r2SCAN+rVV10 gives the etch step (*Si)2(*SiF)SiF + F2(g) → (*Si)(*SiF)SiF2 + *SiF (F2 breaking the Si-Si back bond; biaxially strained by -2%) on (100) silicon with a 2×1 dimer reconstruction and every dimer atom singly F-terminated (1.14 nm² supercell) a product-state Si-F distance, shorter of the two newly formed bonds of 1.58 angstrom and a Si-F bond length formed in the reaction, product geometry, longer of two of 1.63 angstrom.